Si(111):H (one H per top Si atom) plus 10.4 nm⁻² of extra H, recoil ejection of H from the surface, single recoil event of 3.809 eV, outermost H knocked outward at 0° to the surface normal, 1 H-Si bond to the substrate, 1.15 nm² supercell at 0 K; r2SCAN molecular dynamics; peak pull-back force F_max(H) 3.06 eV/Å; H rise at F_max 0.53 angstrom; ejection angle from the surface normal as the H clears the surface 7 deg; lateral kinetic energy of the H atom as it clears the surface 0.00 eV; substrate kinetic energy as the hydrogen atom escapes from the surface 0.06 eV; largest substrate-atom displacement u_max at the instant the emitted H gets clear 0.22 angstrom